Computed values

According to r²SCAN, Ge3MoN4 (No. 5) has a magnetic moment of 0.0 μB/atom.

At the diffusion Monte Carlo on cohesion (with LDA's fixed nodes, against r²SCAN+rVV10) level, Na2TeI6 (No. 14) shows a correction by diffusion Monte Carlo to the cohesive energy of -0.12 eV per atom.